Compound; Symmetry; Case; Theory; Remark; Result; experiment
Al2Ga4PN5; No. 1; -; SevenNet-l3i5 (machine-learned potential); -; ΔEf -0.59 eV atom⁻¹; -
InSe; R3m; sheet, 2 layers; GLLB-SC; -; calculated direct gap Eg,dir 1.989 eV; bulk InSe (rhombohedral, R3m): smallest direct gap 1.35 eV
PtGe4; No. 125; -; GGA-PBEsol; -; density of states within about 0.2 eV of the Fermi energy 0.395 states/eV per atom; -
L10 MnGa; P4/mmm; (110) surface, 3.8 Å film; AM05; doubtful: it includes the strain energy of another functional's geometry; surface energy 1.85 J/m^2; -
Ge3SSeTe; No. 8; (010) surface plane, 5.9 Å film; HSE06@PBE; -; calculated band gap 0.91 eV; -
CdZnS2; No. 156; (11-20) surface plane, 5.9 Å film; HSE06@PBE; -; electron affinity (EA) 3.51 eV; -
GaAlSb2; No. 8; (010) surface plane, 11.0 Å film; GGA-PBEsol; -; E_vac − EF 4.40 eV; -
beta-copper(I) iodide; No. 186; substitutional Cd impurity at the Cu site, 1 in 18; PBE0; -; "calculated largest spacing between adjacent energy levels near the Fermi level 1.481 eV; calculated energy of the lowest unoccupied state relative to the highest occupied state 1.149 eV; largest local spin magnetic moment μ_spin 0.247 μB"; undoped CuI (F-43m): band gap 3.0 eV
HfSnS4; No. 74; (110) surface plane, 10.4 Å film; GGA-PBE; -; electron affinity (EA) 5.17 eV; -
Ta2NbN3; Ima2; -; LDA; -; calculated band gap 0.00 eV; -
Ga3Al3As2PSb3; No. 157; -; GGA-PBE; -; bulk modulus B 57 GPa; -
α-molybdenum ditelluride; -; neutral Mo-on-Te antisite, under +1% of biaxial strain in the (0001) plane, 24-atom cell, Mo-rich; rev-vdW-DF2; doubtful; formation energy 3.81 eV; -